{"formula": "LaBrI₂", "sg": "No. 63", "case": "under biaxial strain of +1.5% in the (010) plane", "xc": "B3PW91", "calculated VBM–CBM gap [eV]": 3.83}
{"formula": "Pb₄Se₂STe", "sg": "No. 8", "case": "+2% axial strain in the [001] direction", "xc": "optB88-vdW", "mean atomic volume [Å³/atom]": 31.9}
{"formula": "VGe2W3", "sg": "P4/mmm", "xc": "AM05", "electronic density of states near the Fermi level (within about 0.2 eV) [states/eV per atom]": 0.630}
{"formula": "In₃Al₂P₃Sb₂", "sg": "No. 44", "xc": "LDA", "mean atomic volume [Å³/atom]": 25.8}
{"formula": "Lu2RhNi3", "sg": "R-3m", "xc": "LDA", "calculated VBM–CBM gap [eV]": 0.00}
{"formula": "Ba2LuPdO6", "sg": "Fm-3m", "xc": "r²SCAN", "formation energy [eV atom⁻¹]": -2.39}
{"formula": "AgMn₂InTe₄", "sg": "No. 121", "case": "under biaxial strain of +0.75% in the (001) plane", "xc": "MACE-MPA-0+D3(BJ) (machine-learned potential)", "lowest optical-branch frequency at the BZ center (negative for an imaginary mode) [cm^-1]": 34.76}
{"formula": "CsClF", "sg": "No. 139", "xc": "HSE06", "calculated VBM–CBM gap [eV]": 5.08}
{"formula": "HfPdCuIn", "sg": "F-43m", "xc": "GGA-PBEsol", "remark": "without LO-TO splitting", "highest optical phonon frequency at Γ [cm^-1]": 163}
{"formula": "Sn3Si2", "sg": "R3m", "xc": "HSE06", "remark": "doubtful: the gap is so narrow that the bands may be inverted", "m_h* (harmonic average over directions) [m_e]": 0.108}
{"formula": "AlB₂P₂As", "sg": "No. 119", "case": "under biaxial strain of +3% in the (100) plane", "xc": "GGA-PBEsol", "lowest optical-branch frequency at the BZ center (negative for an imaginary mode) [cm^-1]": 147.9, "isotropic average of the lattice thermal conductivity tensor at room temperature [W/(m K)]": 88.94, "in-plane (⊥ c) lattice thermal conductivity at room temperature [W/(m K)]": 105.7, "isotopically pure lattice thermal conductivity κ_pure at room temperature, averaged over x, y and z [W/(m K)]": 90.66}
{"formula": "Sn₂OFBr", "sg": "No. 67", "case": "sheared by +1.8% between the [010] and [001] axes", "xc": "HSE06", "calculated VBM–CBM gap [eV]": 2.44}
{"formula": "Ba₂Cu₂CoO₂S₂", "sg": "No. 139", "case": "6 GPa", "xc": "HSE06", "calculated VBM–CBM gap [eV]": 0.00}
{"formula": "In₅GaAl₂O₁₂", "sg": "No. 1", "case": "under biaxial strain of +2% in the (100) plane", "xc": "GGA-PBEsol", "static dielectric constant κ": 13.0}
{"formula": "AgCd₂AlS₄", "sg": "No. 121", "xc": "r2SCAN+rVV10+SOC", "effective mass of electrons [m_e]": 0.20}
{"formula": "BeOsGe", "sg": "No. 107", "xc": "r²SCAN", "effective mass of electrons [m_e]": 0.47}
{"formula": "YGaAl₃N₅", "sg": "No. 44", "case": "with the lattice vectors of InGaAl₃N₅", "xc": "GGA-PBEsol", "calculated E_g^dir [eV]": 2.126}
{"formula": "Cs₂HgGeCl₆", "sg": "No. 225", "xc": "mBJ", "effective mass of electrons [m_e]": 0.29}
{"formula": "CsRb3Pb4I12", "sg": "Pm", "xc": "GGA-PBEsol", "effective mass of electrons [m_e]": 0.47}
{"formula": "ordered Al₀.₅Ga₀.₅N", "sg": "No. 156", "case": "2/2 SL", "xc": "GGA-PBEsol", "isotropic average of the lattice thermal conductivity tensor at room temperature [W/(m K)]": 135.1, "in-plane (⊥ c) lattice thermal conductivity at room temperature [W/(m K)]": 162.9, "c-axis κ_lat at room temperature [W/(m K)]": 79.45, "isotopically pure lattice thermal conductivity κ_pure at room temperature, averaged over x, y and z [W/(m K)]": 144.8}
{"formula": "Hf2ZrTiO8", "sg": "Imm2", "xc": "GGA-PBEsol", "elastic-constant Debye temperature T_D [K]": 545.9}
{"formula": "MgSrAu₂Zn₂", "sg": "No. 164", "xc": "GGA-PBEsol", "calculated VBM–CBM gap [eV]": 0.00}
{"formula": "MgGa₂S₃Te", "sg": "No. 1", "xc": "PET-OMat-S (machine-learned potential)", "shear modulus (VRH average) [GPa]": 19.09, "E_VRH [GPa]": 48.50, "ω_max(Γ) of the simulation cell [cm^-1]": 329.5, "Poisson's ratio (Voigt–Reuss–Hill average)": 0.270, "longitudinal sound velocity v_l (polycrystalline) [km s⁻¹]": 4.095, "polycrystalline transverse sound velocity [km s⁻¹]": 2.299}
{"formula": "Cs₂TlVSe₄", "sg": "No. 121", "case": "1 GPa", "xc": "evGW0@PBEsol", "calculated E_g^dir [eV]": 3.456}
{"formula": "Cd₃ZnSe₃Te", "sg": "No. 156", "xc": "M05", "calculated VBM–CBM gap [eV]": 2.41}
{"formula": "YSH", "sg": "No. 187", "case": "under biaxial strain of +1.6% in the (112̄0) plane", "xc": "HSE06", "calculated E_g^dir [eV]": 3.016}
{"formula": "Mg4Zn4S5Se3", "sg": "P3m1", "xc": "GGA-PBEsol", "effective mass of electrons [m_e]": 0.19}
{"formula": "Mg2ZnSSe2", "sg": "Imm2", "xc": "HSE06", "calculated E_g^dir [eV]": 3.320}
{"formula": "Ru₂Ni", "sg": "No. 189", "xc": "r²SCAN", "unit cell dimension a [Å]": 4.584, "unit-cell edge length c [Å]": 4.154, "density ρ [g/cc]": 11.46, "mean nearest-neighbour distance [Å]": 2.574}
{"formula": "ScRhPd₂", "sg": "No. 123", "xc": "GGA-PBEsol", "electronic density of states near the Fermi level (within about 0.2 eV) [states/eV per atom]": 1.023, "average v_F [10⁵ m/s]": 3.344, "shear modulus (VRH average) [GPa]": 77.12, "E_VRH [GPa]": 202.7, "elastic tensor component C11 [GPa]": 248.9, "elastic tensor component C12 [GPa]": 145.8}
{"formula": "K₄CdAsP", "sg": "No. 160", "xc": "HSE06", "calculated VBM–CBM gap [eV]": 1.41}
{"formula": "Ca₂HfZrSbP₃", "sg": "No. 6", "case": "under biaxial strain of -1% in the (001) plane", "xc": "r²SCAN", "mean atomic volume [Å³/atom]": 22.5}